First-principles data

DFT (PBEsol) gives PbTaO3Se (Amm2) an average volume per atom of 19.9 Å³/atom.
PBE+D3(BJ) gives CuSnO2 (P4mm) an average volume per atom of 15.1 Å³/atom.
rigid-ion Morse (force field) gives SnGeSi2O8 (Pm) (uniaxially strained by +0.8% along [001]) an average volume per atom of 9.5 Å³/atom.
DFT (PBEsol) predicts that Na2LiNi3O6 (P-1) (-1.5% biaxial strain in the (010) plane) has an average volume per atom of 9.2 Å³/atom.
MACE-MPA-0 (machine-learned potential) gives Ni6InAs (P4/mmm) (under biaxial strain of +1.2% in the (100) plane) an average volume per atom of 12.4 Å³/atom.
DFT (PBE) gives CaMgPI (R3m) an average volume per atom of 27.3 Å³/atom.
DFT (PBEsol) gives Zn2SeTe (Pmn21) (Pm configuration, 50% heteroatomic pairs) an average volume per atom of 25.0 Å³/atom.
DFT (PBEsol) predicts that Mn2PtGa (Pmmm) (uniaxially strained by +2% along [010]) has an average volume per atom of 13.6 Å³/atom.
DFT (PBEsol) gives MgScB4 (Pmmm) an average volume per atom of 9.6 Å³/atom.
DFT (PBE) predicts that SnSi3 (P-4m2) has an average volume per atom of 23.9 Å³/atom.
DFT (PBEsol) gives ZrNb3O8 (Pmm2) an average volume per atom of 18.6 Å³/atom.
PET-OMAD-S+D3(BJ) (machine-learned potential) predicts that O1-NiO2 (P-3m1) (+1.5% biaxial strain in the (0001) plane) has an average volume per atom of 9.7 Å³/atom.
DFT (PBE) gives MnFePd6 (P4/mmm) an average volume per atom of 14.9 Å³/atom.
DFT (PBEsol) gives AuCuSn8 (C222) (uniaxially strained by -1% along [100]) (remark: doubtful: the k-mesh, or the interpolation on it, may be too coarse) an average volume per atom of 24.1 Å³/atom.
optB88-vdW predicts that Ga2NP (P-4m2) (-1.2% uniaxial strain along [100]) has an average volume per atom of 15.8 Å³/atom.
r²SCAN+D3(BJ) predicts that Ga4SeS3 (P3m1) (-2.4% biaxial strain in the (0001) plane) has an average volume per atom of 21.6 Å³/atom.
MACE-MPA-0 (machine-learned potential) gives LiCu3In2 (P63/mmc) an average volume per atom of 18.7 Å³/atom.
DFT (PBEsol) predicts that Sc3InN4 (C2/m) has an average volume per atom of 11.5 Å³/atom.
DFT (PBEsol) predicts that Ga5PAs4 (R3m) (+0.5% biaxial strain in the (0001) plane) has an average volume per atom of 22.3 Å³/atom.
DFT (PBEsol) gives Hf2GeSiO8 (Cmm2) an average volume per atom of 10.5 Å³/atom.
PBE+D3(BJ) gives NbW3S8 (Pmm2) (under biaxial strain of +2.4% in the (010) plane) an average volume per atom of 18.4 Å³/atom.
MACE-MPA-0+D3(BJ) (machine-learned potential) gives InSbSe2Te (R3m) an average volume per atom of 27.5 Å³/atom.
GFN1-xTB (tight binding) gives B20 CoSi an average volume per atom of 11.5 Å³/atom.
DFT (PBE) predicts that Ru2IrCo (P3m1) has an average volume per atom of 13.4 Å³/atom.